DFT results

- galena (lead sulfide) (Fm-3m), interstitial C atom: r2SCAN+rVV10 Bader charge of the C atom (defect charge +4) -0.53 e, Bader charge of the C atom (defect charge +1) -0.79 e, Bader charge of the C atom (defect charge -1) -0.94 e
- GaAl3P4 (P-43m), C atom occupying an Al lattice site, ordered phase of the alloy: r2SCAN Bader charge of the C atom (defect charge +1) -1.07 e, Bader charge of the C atom (defect charge 0) -1.42 e, Bader charge of the C atom (defect charge -1) -1.75 e